Computed values

r2SCAN predicts that SnNiY (P6̄2m) has a net magnetization of 0.00 Bohr magnetons per atom. r2SCAN predicts that AlInBa₂O₅ (P6₃/mmc) has a net magnetization of 0.00 Bohr magnetons per atom. HSE06 predicts that TiSrO₃ (R3̄c) has a net magnetization of 0.00 Bohr magnetons per atom. r2SCAN+rVV10 gives Bi₂LaTe (Cmcm) a net magnetization of 0.00 Bohr magnetons per atom. r2SCAN+rVV10 predicts that Sr₂AsCl (R3̄m) has a net magnetization of 0.00 Bohr magnetons per atom. vdW-DF3-opt2 predicts that ScTeI (Pmmn) has a net magnetization of 0.00 Bohr magnetons per atom. HSE06 predicts that CuTlSi2As4 (I-4) has a net magnetization of 0.00 Bohr magnetons per atom. r2SCAN+rVV10 gives Ac2NiPo6 (Amm2) a net magnetization of 0.00 Bohr magnetons per atom. r2SCAN+rVV10 predicts that KTe (Cmcm) has a net magnetization of 0.00 Bohr magnetons per atom. r2SCAN+rVV10 predicts that Ba2NF (P-3m1) has a net magnetization of 0.00 Bohr magnetons per atom. r2SCAN gives ZnScON (P3m1) a net magnetization of 0.00 Bohr magnetons per atom. r2SCAN+rVV10 predicts that ScNaSe₂ (R3̄m) has a net magnetization of 0.00 Bohr magnetons per atom. PBEsol gives Na7CdBC57 (P1) a net magnetization of 0.00 Bohr magnetons per atom. r2SCAN gives Y3Sc6Tl2PbC3 (C2/m) a net magnetization of 0.00 Bohr magnetons per atom. r2SCAN gives Ir₃Lu₂Li₇ (P4/mmm) a net magnetization of 0.00 Bohr magnetons per atom. r2SCAN predicts that SnSrP (P4/nmm) has a net magnetization of 0.00 Bohr magnetons per atom.